First-principles data

Formula  Symmetry  Method  Remark  Enthalpy of formation [eV atom⁻¹]
hexagonal Au2Mg  P63/mmc  PBEsol  -  -0.46
B19 TiPt  Pmma  WC  doubtful: it includes the strain energy of another functional's geometry  -0.93
trigonal AsS2  P-3m1  LDA  -  -0.13
orthorhombic Nb3ReS6Se2  Imm2  r2SCAN+D3(BJ)  doubtful: it includes the strain energy of another functional's geometry  -1.06
Ba2Ir2Al7Cd  P2/m  MACE-MPA-0 (machine-learned potential)  -  -0.42
monoclinic Sb2SSe2  Cc  r2SCAN  doubtful: it relaxed to a cell whose proportions differ from the given one's by over 8%  -0.20
rhombohedral HgCoS2  R-3m  MACE-MPA-0 (machine-learned potential)  doubtful: it relaxed to a cell whose proportions differ from the given one's by over 8%  -0.24
orthorhombic ZnPb3S3Se  Pmmm  PBEsol  -  -0.44
rhombohedral InGa4As3Bi2  R3m  PET-OMat-S (machine-learned potential)  -  -0.11
monoclinic Pt4RhCu5  C2/m  LDA  doubtful: it includes the strain energy of another functional's geometry  -0.05
hexagonal Mn2Co3Ge  P63/mmc  SevenNet-0 (machine-learned potential)  -  -0.07
RhGeS  P21/c  r2SCAN  -  -0.58
rhombohedral Ta2W4Mo  R-3m  SCAN+rVV10  doubtful: it includes the strain energy of another functional's geometry  -0.12
hexagonal Zr3NbSb2As2  P-6m2  HSE06  doubtful: it includes the strain energy of another functional's geometry  -0.97
orthorhombic Pb3SnSe3Te  Amm2  PBEsol  -  -0.47
rhombohedral Ag6Sn  R-3m  r2SCAN  -  0.04
Pt4Se  P-421c  r2SCAN  doubtful: it includes the strain energy of another functional's geometry  0.15
tetragonal ZrSiS4  I41/a  LDA  doubtful: it includes the strain energy of another functional's geometry  -1.20
monoclinic Mo4CrW5Co2  C2/m  PET-OMat-S (machine-learned potential)  -  0.25
TaMoSi2C4  P3m1  r2SCAN  -  0.13
tetragonal La10Ag8ZnCu  I4/mmm  r2SCAN+SOC  doubtful: it includes the strain energy of another functional's geometry  -0.26
tetragonal Mg4RuAg3  P4/mmm  LDA  doubtful: it includes the strain energy of another functional's geometry  -0.14
CdTiVO4  Cm  r2SCAN  -  -2.39
monoclinic AgCuO  P21/m  PBEsol  -  -0.24
TaIrCu4  F-43m  LDA  -  -0.18
AlBAs2  R3m  PBEsol  -  -0.01
orthorhombic Y5ScRh3Pd3  Imm2  r2SCAN+SOC  -  -0.90
tetragonal Pd5AgSe  P4/mmm  r2SCAN  -  -0.15
hexagonal ScCr2B6  P6/mmm  r2SCAN+rVV10  -  -0.55
hexagonal Sc6CuTeSe  P-62c  r2SCAN  -  -0.76
tetragonal VRe8  I4/mmm  LDA  -  0.17
monoclinic Ca3Cd2AsP3  Cm  BEEF-vdW  -  -0.76